DFT results

With PBE, we obtain for Pd-on-Pd(100) growth (substrate temperature 480 K, deposition rate 0.05 ML/s) a terrace diffusion barrier of 0.730 eV.
With VASP (PBE), we obtain for the Cu/Rh(100) system at a growth temperature of 330 K and a deposition flux of 0.05 monolayers/s a terrace diffusion barrier of 0.561 eV, a step-down barrier E$_{down}$ of 0.402 eV, a log10 of the island density in cm⁻² of 12.75, an uncoated seed fraction at a nominal thickness of 1 ML of 7.76 % and an atoms exchanged into the seed of 0.0 %.
Calculations on Au on Pd(100) at −2% strain, at 320 K and 0.5 ML/s with VASP (PBE) yield a terrace diffusion barrier of 0.552 eV, a step-down barrier E$_{down}$ of 0.488 eV, a log10 of the island density in cm⁻² of 12.81, an uncoated seed fraction at a nominal thickness of 1 ML of 7.95 % and an atoms exchanged into the seed of 0.0 %.
Calculations on the Pd/Rh(100) system at a growth temperature of 650 K and a deposition flux of 30 monolayers/s with PBE yield a terrace diffusion barrier of 0.725 eV.